Calculated properties

Crystal & Case & Method & Remark & Result \\
\hline
vitreous LaAlO3 & one N2 molecule, at one cell's bottleneck, in a ring of 2 Al, 2 La and 4 O atoms, centred 1.66 Å from the nearest atom of the undisturbed glass, closest contact N to O 2.46 Å, at the transition state & r2SCAN+rVV10 & a learned potential made the glass; bonds of the glass change; a lower path may be missing & harmonic wavenumber of the guest with the glass held still (highest mode) 2350 cm-1; harmonic wavenumber of the guest with the glass held still (2nd highest mode) 330 cm-1; harmonic wavenumber of the guest with the glass held still (3rd highest mode) 320 cm-1; harmonic wavenumber of the guest with the glass held still (4th highest mode) 240 cm-1; harmonic wavenumber of the guest with the glass held still (5th highest mode) 170 cm-1 \\
vitreous As2Se3 & one CH4 molecule, at rest in the lowest-energy site of one cell, centered 2.97 Å from the nearest atom of the pristine glass, shortest contact H–Se 2.78 Å & r2SCAN+rVV10 & a learned potential made the glass & harmonic wavenumber of the guest with the glass held still (13th highest mode) 160 cm-1; harmonic wavenumber of the guest with the glass held still (14th highest mode) 130 cm-1; harmonic wavenumber of the guest with the glass held still (15th highest mode) 120 cm-1 \\
vitreous GeS2 & one Cl2 molecule, at rest in the lowest-energy site of one cell, centered 3.68 Å from the nearest atom of the pristine glass, shortest contact Cl–S 2.65 Å & r2SCAN+rVV10 & a learned potential made the glass; for the intact gas, which may also react with the glass & harmonic wavenumber of the guest with the glass held still (highest mode) 320 cm-1; harmonic wavenumber of the guest with the glass held still (2nd highest mode) 140 cm-1; harmonic wavenumber of the guest with the glass held still (3rd highest mode) 130 cm-1; harmonic wavenumber of the guest with the glass held still (4th highest mode) 90 cm-1; harmonic wavenumber of the guest with the glass held still (5th highest mode) 50 cm-1; harmonic wavenumber of the guest with the glass held still (6th highest mode) 30 cm-1 \\
vitreous Si4O5N2 & one H2O molecule, at one cell's bottleneck, in a ring of 7 Si, 3 N and 4 O atoms, centred 2.07 Å from the nearest atom of the undisturbed glass, closest contact H to O 1.73 Å, at the transition state & r2SCAN+rVV10 & a learned potential made the glass; for the intact gas, which may also react with the glass; a lower path may be missing & harmonic wavenumber of the guest with the glass held still (highest mode) 3670 cm-1; harmonic wavenumber of the guest with the glass held still (2nd highest mode) 3590 cm-1; harmonic wavenumber of the guest with the glass held still (3rd highest mode) 1670 cm-1; harmonic wavenumber of the guest with the glass held still (4th highest mode) 730 cm-1; harmonic wavenumber of the guest with the glass held still (5th highest mode) 660 cm-1; harmonic wavenumber of the guest with the glass held still (6th highest mode) 430 cm-1 \\